DFT results

According to PBEsol on HSE06 geometries, Na on Ga's site in zinc-blende GaAs (space group F-43m) (charge -1, spin 1/2, about C3v symmetry) has a net spin on all the As atoms of 0.84 electrons, a net spin on all the Ga atoms of 0.11 electrons and a net spin on all the Na atoms of 0.05 electrons.